Calculated properties

Formula	Method	Remark	Breaking Cu-Cl bond distance at the TS [Å]	TS Al···Cl distance (bond formation) [Å]	Imaginary frequency of the transition state (magnitude, rigid slab) [cm^-1]	net QTAIM charge on the adsorbate in the transition state [e]	Zero-point energy correction to the forward activation energy [eV]
Al(C2H5)3* + CuCl* → Al(C2H5)3Cl* + Cu* step on the (001) surface of θ-CuAl2 with Al termination	rev-vdW-DF2	further bonds break past the saddle	3.48	3.98	25	-2.15	0.02